Simulation summary

At the DFT-r2SCAN level, RuAg₂O₄ (space group Pnma) shows a V_zz(Ag) of 4.25 ×10²¹ V/m², an asymmetry parameter of the electric field gradient at Ag of 0.82, a V_zz(Ru) of -15.2 ×10²¹ V/m², an asymmetry parameter of the electric field gradient at Ru of 0.50, a Ru NQCC (absolute value) of 169 MHz and a highest ν_NQR(Ru) of 48.5 MHz.
At the DFT-r2SCAN level, SrSiP₂O₈ (space group C2/m) shows a V_zz(Sr) of -6.74 ×10²¹ V/m², an asymmetry parameter of the electric field gradient at Sr of 0.18, a Sr NQCC (absolute value) of 49.7 MHz, a highest ν_NQR(Sr) of 8.26 MHz, a V_zz(Si) of -1.77 ×10²¹ V/m² and an asymmetry parameter of the electric field gradient at Si of 0.29.
At the r²SCAN+rVV10 level, HgAgKCl₄ (space group P2₁/m) shows a V_zz(K) of -0.55 ×10²¹ V/m², an asymmetry parameter of the electric field gradient at K of 0.38, a K NQCC (absolute value) of 0.795 MHz, a highest ν_NQR(K) of 0.407 MHz, a V_zz(Ag) of -5.23 ×10²¹ V/m² and an asymmetry parameter of the electric field gradient at Ag of 0.46.
At the DFT-r2SCAN level, Ba2InSn7 (space group P-4m2) shows a V_zz(Ba) of -4.82 ×10²¹ V/m², an asymmetry parameter of the electric field gradient at Ba of 0.24, a Ba NQCC (absolute value) of 27.5 MHz, a highest ν_NQR(Ba) of 13.9 MHz, a V_zz(In) of -5.25 ×10²¹ V/m² and an asymmetry parameter of the electric field gradient at In of 0.00.
At the DFT-r2SCAN level, Fr2TlYbF6 (space group Fm-3m) shows a V_zz(Fr) of 0.43 ×10²¹ V/m², an asymmetry parameter of the electric field gradient at Fr of 0.00, a V_zz(Tl) of -0.64 ×10²¹ V/m², an asymmetry parameter of the electric field gradient at Tl of 0.00, a V_zz(F) of 1.73 ×10²¹ V/m² and an asymmetry parameter of the electric field gradient at F of 0.12.
At the r²SCAN+U level, GaInCoO₄ (space group Imma) shows a V_zz(Co) of 11.2 ×10²¹ V/m², an asymmetry parameter of the electric field gradient at Co of 0.47, a Co NQCC (absolute value) of 114 MHz, a highest ν_NQR(Co) of 23.8 MHz, a V_zz(In) of 2.44 ×10²¹ V/m² and an asymmetry parameter of the electric field gradient at In of 0.89.
According to DFT-r2SCAN, lithium aluminum molybdate (space group P1̄) has a V_zz(Li) of 0.07 ×10²¹ V/m², an asymmetry parameter of the electric field gradient at Li of 0.97, a Li NQCC (absolute value) of 0.068 MHz, a highest ν_NQR(Li) of 0.039 MHz, a V_zz(Al) of -0.84 ×10²¹ V/m² and an asymmetry parameter of the electric field gradient at Al of 0.96.
According to DFT-r2SCAN, WTa₃Ca₃N₈ (space group R3̄m) has a V_zz(Ca) of -3.31 ×10²¹ V/m², an asymmetry parameter of the electric field gradient at Ca of 0.23, a Ca NQCC (absolute value) of 3.26 MHz, a highest ν_NQR(Ca) of 0.696 MHz, a V_zz(Ta) of -3.92 ×10²¹ V/m² and an asymmetry parameter of the electric field gradient at Ta of 0.15.
At the r²SCAN+rVV10 level, TlBaTaS4 (space group Pnma) shows a V_zz(Tl) of -3.81 ×10²¹ V/m², an asymmetry parameter of the electric field gradient at Tl of 0.34, a V_zz(Ba) of 7.39 ×10²¹ V/m², an asymmetry parameter of the electric field gradient at Ba of 1, a Ba NQCC (absolute value) of 42.2 MHz and a highest ν_NQR(Ba) of 24.3 MHz.
According to DFT-r2SCAN, Be₃SrO₄ (space group P6̄2c) has a V_zz(Sr) of -3.64 ×10²¹ V/m², an asymmetry parameter of the electric field gradient at Sr of 0.00, a Sr NQCC (absolute value) of 26.9 MHz and a highest ν_NQR(Sr) of 4.48 MHz.
According to DFT-r2SCAN, Ni₆CoTa₂ (space group C2/m) has a V_zz(Ta) of 3.09 ×10²¹ V/m², an asymmetry parameter of the electric field gradient at Ta of 0.08, a Ta NQCC (absolute value) of 237 MHz, a highest ν_NQR(Ta) of 50.8 MHz, a V_zz(Co) of -2.93 ×10²¹ V/m² and an asymmetry parameter of the electric field gradient at Co of 0.74.
According to DFT-r2SCAN, GaSrCsF₆ (space group P312) has a V_zz(F) of 8.31 ×10²¹ V/m² and an asymmetry parameter of the electric field gradient at F of 0.11.